[PET-MAD-S 1.6 (machine-learned potential)] P3Se2S (space group P-3m1): bulk modulus K = 85 GPa
[PET-OMAD-S (machine-learned potential)] GaVC2 (space group P3m1): bulk modulus K = 167 GPa
[DFT-PBEsol] TiCuAl (space group I4mm): bulk modulus K = 133 GPa
[DFT-PBEsol] ZrSi (space group Fm-3m), at the lattice parameters of ZrAs: bulk modulus K = 104 GPa
[PET-MAD-S 1.6+D3(BJ) (machine-learned potential)] ordered Ga0.2Al0.8As (space group Cm): bulk modulus K = 70 GPa
[revPBE] MgFeTe2 (space group P-4m2) (remark: not the ground state): bulk modulus K = 38 GPa
[MACE-MPA-0 (machine-learned potential)] NaAlH4 (space group I-4m2): bulk modulus K = 27 GPa
[SevenNet-l3i5 (machine-learned potential)] ordered Mg0.4Zn0.6O (space group Cm): bulk modulus K = 124 GPa